DFT results

- Heusler Cu₂ZrAl: r²SCAN phonon cut-off frequency ν_max 292 cm^-1, phonon band centre 174 cm^-1, Debye temperature θD from the average phonon frequency 334 K, largest phonon band gap 39 cm^-1, zero-point energy correction 32.4 meV atom⁻¹, heat capacity per unit mass at constant volume and 298 K 0.380 J g⁻¹ K⁻¹
- TbSF (space group P4/nmm, No. 129): r²SCAN phonon cut-off frequency ν_max 430 cm^-1, frequency of the uppermost LO branch as q → 0 425 cm^-1, phonon band centre 220 cm^-1, Debye temperature θD from the average phonon frequency 422 K, largest phonon band gap 12 cm^-1, zero-point energy correction 40.9 meV atom⁻¹
- CeSc3(BO3)4 (space group R32): r²SCAN+U phonon cut-off frequency ν_max 1408 cm^-1, frequency of the uppermost LO branch as q → 0 1405 cm^-1
- ScPdGa (space group Pnma, No. 62): r²SCAN phonon cut-off frequency ν_max 267 cm^-1, phonon band centre 152 cm^-1, Debye temperature θD from the average phonon frequency 292 K, largest phonon band gap 0 cm^-1, zero-point energy correction 28.3 meV atom⁻¹, heat capacity per unit mass at constant volume and 298 K 0.322 J g⁻¹ K⁻¹